DFT results

We ran DD-r2SCAN on a substitutional Ru impurity at the Hf site (Ru_{Hf}) in monoclinic hafnium oxide (most favourable atomic arrangement for each defect charge) (remark: the supercell may bias an open shell's anisotropy; not checked against measurements) and found that its lowest of the three principal elastic dipole components, charge -1, Fermi level pinned to the VBM (positive = lattice dilation) is -5.9 eV, its middle eigenvalue of the elastic dipole tensor, charge state -1, E_F at the valence band maximum (positive for lattice expansion) is 0.8 eV and its largest elastic dipole eigenvalue at charge -1, Fermi energy at the valence-band maximum (positive if the lattice expands) is 4.4 eV.
We ran DFT (r2SCAN) on Ga on Hf's site next to a vacancy of O in HfZrO4 (Pc) (an ordered alloy, in its lowest form at each charge) (remark: not checked against measurements) and found that its lowest of the three principal elastic dipole components, charge -1, Fermi level pinned to the VBM (positive = lattice dilation) is -2.0 eV, its middle eigenvalue of the elastic dipole tensor, charge state -1, E_F at the valence band maximum (positive for lattice expansion) is 0.8 eV and its largest elastic dipole eigenvalue at charge -1, Fermi energy at the valence-band maximum (positive if the lattice expands) is 5.2 eV.
We ran DFT (r2SCAN) on a Hf interstitial defect (Hf_{i}) in diamond cubic silicon (most favourable atomic arrangement for each defect charge) (remark: the spin is unsure) and found that its lowest principal elastic dipole moment at charge 0 (positive sign: defect expands the lattice) is 6.5 eV, its second-largest principal component of the elastic dipole tensor for charge state 0 (positive if the defect expands the lattice) is 6.8 eV and its highest principal component of the elastic dipole tensor, P_max (charge state 0, positive for expansion of the host) is 6.8 eV.
We ran DD-r2SCAN on a substitutional Cu impurity (Cu_{Ge}) in α-germanium (most favourable atomic arrangement for each defect charge) and found that its lowest of the three principal elastic dipole components, charge -2, Fermi level pinned to the VBM (positive = lattice dilation) is -4.7 eV, its middle eigenvalue of the elastic dipole tensor, charge state -2, E_F at the valence band maximum (positive for lattice expansion) is 1.0 eV and its largest elastic dipole eigenvalue at charge -2, Fermi energy at the valence-band maximum (positive if the lattice expands) is 1.0 eV.
We ran hybrid DFT (HSE06) on a substitutional Al impurity at the Y site (Al_{Y}) in cubic yttrium oxide (Ia-3, cubic) (most favourable atomic arrangement for each defect charge) (remark: not checked against measurements) and found that its lowest principal elastic dipole moment at charge 0 (positive sign: defect expands the lattice) is -13.7 eV, its second-largest principal component of the elastic dipole tensor for charge state 0 (positive if the defect expands the lattice) is -13.5 eV and its highest principal component of the elastic dipole tensor, P_max (charge state 0, positive for expansion of the host) is -9.0 eV.
When the F-vacancy pair (F_{O}–Va_{O}) in theta-alumina (most favourable atomic arrangement for each defect charge) is calculated with hybrid DFT (HSE06) (remark: not checked against measurements), the lowest of the three principal elastic dipole components, charge +1, Fermi level pinned to the VBM (positive = lattice dilation) is -4.4 eV, the middle eigenvalue of the elastic dipole tensor, charge state +1, E_F at the valence band maximum (positive for lattice expansion) is -0.8 eV and the largest elastic dipole eigenvalue at charge +1, Fermi energy at the valence-band maximum (positive if the lattice expands) is 2.4 eV.
When Si on N's site next to a vacancy of N in beta-Si3N4 (P63/m) (in its lowest form at each charge) is calculated with hybrid DFT (HSE06) (remark: not checked against measurements), the lowest of the three principal elastic dipole components, charge -2, Fermi level pinned to the VBM (positive = lattice dilation) is -2.5 eV, the middle eigenvalue of the elastic dipole tensor, charge state -2, E_F at the valence band maximum (positive for lattice expansion) is 19.4 eV and the largest elastic dipole eigenvalue at charge -2, Fermi energy at the valence-band maximum (positive if the lattice expands) is 34.9 eV.
We ran RPBE on the Ru–vacancy pair (Ru_{Ag}–Va_{Ag}) in silver (Fm-3m, cubic) (minimum-energy geometry along the jump path) (remark: a rival form or path lies close; the same calculation in PBEsol missed its lab check) and found that its lowest principal elastic dipole moment (positive sign: defect expands the lattice) is -4.5 eV, its second-largest principal component of the elastic dipole tensor (positive if the defect expands the lattice) is -4.3 eV and its highest principal component of the elastic dipole tensor, P_max (positive for expansion of the host) is -4.3 eV.
When a B interstitial defect (B_{i}) in 4H-silicon carbide (P63mc, hexagonal) (minimum-energy geometry along the jump path) is calculated with DFT (PBEsol) (remark: a rival form or path lies close; not checked against measurements), the lowest of the three principal elastic dipole components, charge +3, Fermi level pinned to the VBM (positive = lattice dilation) is -6.7 eV, the middle eigenvalue of the elastic dipole tensor, charge state +3, E_F at the valence band maximum (positive for lattice expansion) is 7.7 eV and the largest elastic dipole eigenvalue at charge +3, Fermi energy at the valence-band maximum (positive if the lattice expands) is 7.7 eV.
We ran DFT (r2SCAN) on a substitutional C impurity at the Si site (C_{Si}) in fluorite-type cobalt disilicide (Fm-3m, cubic) (remark: not checked against measurements) and found that its lowest principal elastic dipole moment (positive sign: defect expands the lattice) is -13.2 eV, its second-largest principal component of the elastic dipole tensor (positive if the defect expands the lattice) is -13.2 eV and its highest principal component of the elastic dipole tensor, P_max (positive for expansion of the host) is 2.4 eV.
When the N-N pair (N_{O}–N_{O}) in β-gallium oxide (C2/m, monoclinic) (most favourable atomic arrangement for each defect charge) is calculated with DD-r2SCAN (remark: not checked against measurements), the lowest principal elastic dipole moment at charge 0 (positive sign: defect expands the lattice) is -8.5 eV, the second-largest principal component of the elastic dipole tensor for charge state 0 (positive if the defect expands the lattice) is 6.6 eV and the highest principal component of the elastic dipole tensor, P_max (charge state 0, positive for expansion of the host) is 8.6 eV.
When a substitutional Y impurity (Y_{C}) in cubic diamond (carbon) (most favourable atomic arrangement for each defect charge) is calculated with hybrid DFT (HSE06), the lowest principal elastic dipole moment at charge 0 (positive sign: defect expands the lattice) is 34.4 eV, the second-largest principal component of the elastic dipole tensor for charge state 0 (positive if the defect expands the lattice) is 47.8 eV and the highest principal component of the elastic dipole tensor, P_max (charge state 0, positive for expansion of the host) is 65.6 eV.
We ran DD-r2SCAN on a substitutional C impurity at the O site (C_{O}) in tetragonal rutile tin dioxide (most favourable atomic arrangement for each defect charge) (remark: the supercell may bias an open shell's anisotropy; not checked against measurements) and found that its lowest of the three principal elastic dipole components, charge -1, Fermi level pinned to the VBM (positive = lattice dilation) is 10.5 eV, its middle eigenvalue of the elastic dipole tensor, charge state -1, E_F at the valence band maximum (positive for lattice expansion) is 11.3 eV and its largest elastic dipole eigenvalue at charge -1, Fermi energy at the valence-band maximum (positive if the lattice expands) is 12.2 eV.
We ran DD-r2SCAN on the F-vacancy pair (F_{O}–Va_{Mg}) in rock-salt magnesium oxide (most favourable atomic arrangement for each defect charge) (remark: the supercell may bias an open shell's anisotropy; not checked against measurements) and found that its lowest principal elastic dipole moment at charge 0 (positive sign: defect expands the lattice) is -0.8 eV, its second-largest principal component of the elastic dipole tensor for charge state 0 (positive if the defect expands the lattice) is 3.7 eV and its highest principal component of the elastic dipole tensor, P_max (charge state 0, positive for expansion of the host) is 3.7 eV.
When C on N's site next to a vacancy of N in BN (F-43m) (in its lowest form at each charge) is calculated with DD-r2SCAN (remark: not checked against measurements), the lowest of the three principal elastic dipole components, charge +2, Fermi level pinned to the VBM (positive = lattice dilation) is 10.6 eV, the middle eigenvalue of the elastic dipole tensor, charge state +2, E_F at the valence band maximum (positive for lattice expansion) is 16.2 eV and the largest elastic dipole eigenvalue at charge +2, Fermi energy at the valence-band maximum (positive if the lattice expands) is 19.6 eV.
We ran DFT (r2SCAN) on a substitutional Cd impurity at the Al site (Cd_{Al}) in L12 scandium trialuminide (Pm-3m, cubic) (remark: not checked against measurements) and found that its lowest principal elastic dipole moment (positive sign: defect expands the lattice) is 2.6 eV, its second-largest principal component of the elastic dipole tensor (positive if the defect expands the lattice) is 3.7 eV and its highest principal component of the elastic dipole tensor, P_max (positive for expansion of the host) is 3.7 eV.
We ran HSEsol on a substitutional Cu impurity at the In site (Cu_{In}) in bixbyite indium oxide (Ia-3, cubic) (most favourable atomic arrangement for each defect charge) (remark: the spin is unsure; the supercell may bias an open shell's anisotropy; not checked against measurements) and found that its lowest of the three principal elastic dipole components, charge +1, Fermi level pinned to the VBM (positive = lattice dilation) is -9.7 eV, its middle eigenvalue of the elastic dipole tensor, charge state +1, E_F at the valence band maximum (positive for lattice expansion) is -8.2 eV and its largest elastic dipole eigenvalue at charge +1, Fermi energy at the valence-band maximum (positive if the lattice expands) is -5.5 eV.
When P on Ge's site next to Sb on Si's site in zinc-blende SiGe (F-43m) (an ordered alloy, in its lowest form at each charge) is calculated with DD-r2SCAN (remark: not checked against measurements), the lowest of the three principal elastic dipole components, charge +1, Fermi level pinned to the VBM (positive = lattice dilation) is 2.7 eV, the middle eigenvalue of the elastic dipole tensor, charge state +1, E_F at the valence band maximum (positive for lattice expansion) is 2.7 eV and the largest elastic dipole eigenvalue at charge +1, Fermi energy at the valence-band maximum (positive if the lattice expands) is 11.4 eV.
When Cl on O's site in monoclinic ZrO2 (P21/c) (in its lowest form at each charge) is calculated with DFT (r2SCAN) (remark: the supercell may bias an open shell's anisotropy; not checked against measurements), the lowest principal elastic dipole moment at charge 0 (positive sign: defect expands the lattice) is 0.7 eV, the second-largest principal component of the elastic dipole tensor for charge state 0 (positive if the defect expands the lattice) is 5.7 eV and the highest principal component of the elastic dipole tensor, P_max (charge state 0, positive for expansion of the host) is 20.0 eV.
When a substitutional In impurity (In_{Ru}) in hcp ruthenium is calculated with DFT (PBEsol) (remark: this method missed its lab check), the lowest principal elastic dipole moment (positive sign: defect expands the lattice) is 10.5 eV, the second-largest principal component of the elastic dipole tensor (positive if the defect expands the lattice) is 10.5 eV and the highest principal component of the elastic dipole tensor, P_max (positive for expansion of the host) is 15.7 eV.
We ran DFT (r2SCAN) on interstitial Ga (Ga_{i}) in wurtzite gallium nitride (P63mc, hexagonal) (most favourable atomic arrangement for each defect charge) (remark: not checked against measurements) and found that its lowest of the three principal elastic dipole components, charge +2, Fermi level pinned to the VBM (positive = lattice dilation) is 22.4 eV, its middle eigenvalue of the elastic dipole tensor, charge state +2, E_F at the valence band maximum (positive for lattice expansion) is 22.4 eV and its largest elastic dipole eigenvalue at charge +2, Fermi energy at the valence-band maximum (positive if the lattice expands) is 24.0 eV.
When the O-vacancy pair (O_{N}–Va_{N}) in wurtzite aluminum nitride (most favourable atomic arrangement for each defect charge) is calculated with hybrid DFT (HSE06) (remark: not checked against measurements), the lowest of the three principal elastic dipole components, charge -1, Fermi level pinned to the VBM (positive = lattice dilation) is -2.0 eV, the middle eigenvalue of the elastic dipole tensor, charge state -1, E_F at the valence band maximum (positive for lattice expansion) is 4.4 eV and the largest elastic dipole eigenvalue at charge -1, Fermi energy at the valence-band maximum (positive if the lattice expands) is 4.8 eV.
When interstitial Ga in HfSiO4 (I41/amd) (in the lowest form on its migration path) is calculated with DFT (r2SCAN) (remark: not checked against measurements), the lowest of the three principal elastic dipole components, charge +1, Fermi level pinned to the VBM (positive = lattice dilation) is 7.2 eV, the middle eigenvalue of the elastic dipole tensor, charge state +1, E_F at the valence band maximum (positive for lattice expansion) is 17.8 eV and the largest elastic dipole eigenvalue at charge +1, Fermi energy at the valence-band maximum (positive if the lattice expands) is 24.1 eV.
When the H-H pair (H_{i}–H_{i}) in α-quartz germanium dioxide (P3121, trigonal) (most favourable atomic arrangement for each defect charge) is calculated with DFT (r2SCAN) (remark: the pair may not be bound; not checked against measurements), the lowest of the three principal elastic dipole components, charge +2, Fermi level pinned to the VBM (positive = lattice dilation) is -3.7 eV, the middle eigenvalue of the elastic dipole tensor, charge state +2, E_F at the valence band maximum (positive for lattice expansion) is -0.6 eV and the largest elastic dipole eigenvalue at charge +2, Fermi energy at the valence-band maximum (positive if the lattice expands) is 4.2 eV.